{"formula": "monoclinic TaNi₂PO₇", "sg": "Cm", "xc": "HSE06", "remark": "not the ground state", "Ta-site bond length averaged over the 4 nearest neighbours [angstrom]": 1.871}
{"formula": "monoclinic TaZr₂CN", "sg": "C2", "xc": "r2SCAN", "Ta-site bond length averaged over the 4 nearest neighbours [angstrom]": 2.204}
{"formula": "monoclinic TaSi₄C₅", "sg": "Cm", "xc": "PBEsol", "Ta-site bond length averaged over the 4 nearest neighbours [angstrom]": 2.302}
{"formula": "monoclinic manganese tantalate", "sg": "C2/m", "xc": "r2SCAN", "Ta-site bond length averaged over the 4 nearest neighbours [angstrom]": 1.906}
{"formula": "monoclinic TaAg₃S₂Te₂", "sg": "C2", "xc": "PBEsol", "Ta-site bond length averaged over the 4 nearest neighbours [angstrom]": 2.456}
{"formula": "monoclinic VTaMg₄As₆", "sg": "Cm", "xc": "r2SCAN", "Ta-site bond length averaged over the 4 nearest neighbours [angstrom]": 2.463}
{"formula": "orthorhombic tantala", "sg": "Fdd2", "case": "at the lattice parameters of V₂O₅", "xc": "PBEsol", "Ta-site bond length averaged over the 4 nearest neighbours [angstrom]": 1.949}